Computed values

Crystal & Space group & Theory & Result \\
\hline
AgCuInGaTe4 & I-4 & r2SCAN+SOC & SOC-induced split-off energy of the valence band 0.57 eV; SOC-induced valence-band spin splitting 2 meV; valence-band linear Rashba/Dresselhaus spin-splitting coefficient 0.20 eV Å; conduction-band spin splitting 0.00 meV; CB spin-splitting coefficient α 0.11 eV Å \\
CaSi(PO4)2 & P-3 & r2SCAN shifted to the HSE06 gap & ordinary refractive index at 589 nm 1.67; c-axis refractive index at 589 nm 1.68 \\
Ba$_2$Ni$_5$Ge$_3$ & Ibam, #72 & DFT (r2SCAN) & mean atomic volume 21.7 A^3/atom \\
KEuFeO$_3$ & Cmcm, #63 & r2SCAN+U & NN Fe–O separation 1.87 Å; NN Eu–O separation 2.39 Å; NN K–O separation 2.92 Å \\
ScCo$_4$Ge$_2$ & P4$_2$/mnm, #136 & DFT (r2SCAN) & N(E$_F$) 0.65 per eV per atom \\
VRh$_6$Zn & P4/mmm, #123 & DFT (r2SCAN) & ε$_2$^inter(0.5 eV) 131; ε$_2$^inter(0.75 eV) 80; ε$_2$^inter(1 eV) 79; ε$_2$^inter(1.25 eV) 66; ε$_2$^inter(1.5 eV) 62; ε$_2$^inter(2 eV) 50 \\
CaPd$_4$Zn$_8$ & I4/mmm, #139 & DFT (r2SCAN) & ħω_p (intraband, unscreened) 6.36 eV; minimum unscreened plasma energy over polarizations 4.36 eV; position of the lowest plasmon resonance 11.00 eV; LSPR quality factor −ε′/ε″ (λ = 633 nm) 1.4; absorptance averaged over the solar spectrum in the opaque limit 26 %; light transmittance τ$_v$ of a 10 nm layer 41 % \\
Sc$_{11}$Ir$_4$Sn$_9$ & Cmmm, #65 & DFT (r2SCAN) & bandgap calculated with spin–orbit coupling (SOC) 0.00 eV \\